hybrid DFT (HSE06) run on TiIn3 in I4/mmm, (100) surface, 8.3 Å film finished: density of states within about 0.2 eV of the Fermi level = 0.700 states/eV per atom
r²SCAN+D3(BJ) run on ZrPtSSe₃ in Cm, free-standing 2D crystal, 1 layer finished: formation energy = -0.88 eV/atom
v2-sregTM run on TiCoAl in P6₃/mmc (remark: doubtful: the average over energy may be far from the value at the Fermi level itself, and can even change the other way) finished: density of states within about 0.4 eV of the Fermi level = 0.373 states/eV per atom
DFT (PBEsol) run on beta-NiC₂O₄, neutral point defect Va(C), 28-atom cell (remark: not the ground state) finished: net spin moment of the cell = 8 μB, largest spin moment on one atom = 1.601 μB